Computed values

ordered TiSn<sub>0.5</sub>Ge<sub>0.5</sub>O<sub>4</sub> in Immm, No. 71, (010) surface plane, slab thickness = 9.8 Å / LDA / electron affinity: 6.82 eV
ordered HfSn<sub>0.5</sub>Si<sub>0.5</sub>O<sub>4</sub> in I-4m2, No. 119, neutral vacancy on the hafnium sublattice (V<sub>Hf</sub>) (4-fold site), 48 atoms/cell / r2SCAN / M<sub>tot</sub> per cell: 4 μB / maximum local spin moment: 0.396 μB